formula, space group, method, formation energy [eV per atom]
PuBr4, C2/m, r²SCAN+rVV10, -1.55
Pt2Ni5Fe, I4/mmm, DFT (r2SCAN), -0.10
cheremnykhite (V2Zn3Pb3TeO14), -, DFT (r2SCAN), -1.83
GaAgSiSe4, I-4, r²SCAN+rVV10, -0.51